Calculated properties

Calculations on a neutral vacancy on the zirconium sublattice (next to 1 Y, 4 Zn and 8 Zr) in Y-Zr-Zn compound YZr2Zn (space group P4mm, no. 99) (supercell of 32 atoms) with HSEsol yield an electronic DOS in a window of about ±0.4 eV centered on the Fermi energy of 0.757 states/eV per atom. Calculations on a neutral vacancy on the tin sublattice in gold tin antimonide Au5Sn2Sb2 (space group C2/m, no. 12) (supercell of 27 atoms) with HISS yield an electronic DOS in a window of about ±0.4 eV centered on the Fermi energy of 0.322 states/eV per atom.